First-principles data

Formula	Symmetry	Case	Method	V/N [Å3/atom]
Ba2O	P4/nmm	-	PBEsol	39.4
AuBaSbSr	F-43m	-	HSE06	33.2
AsC2Hf4Sn	P-6m2	-	r2SCAN	16.6
BeKP2Rb3	R3m	-	PET-OMat-S (machine-learned potential)	35.9
CaNaP	F-43m	-	mBEEF	25.9
Ba2S4SrZn	P2/m	-	MACE-MPA-0 (machine-learned potential)	28.1
Al2N3Sc	I-4m2	under 5 GPa pressure	r2SCAN	11.4
HfRuNiAl	F-43m	-	r2SCAN	14.6
CuGaSeTe	I2_12_12_1	(100)-plane biaxial strain: +2.4%	HSE06	25.3
AgCuScSn	F-43m	-	r2SCAN+rVV10	17.6
Ga2Hf5N2Zr	Amm2	-	PET-MAD-S 1.6 (machine-learned potential)	16.4
Ge3O4	P21/c	+1.5% uniaxial strain along [001]	optB88-vdW	13.9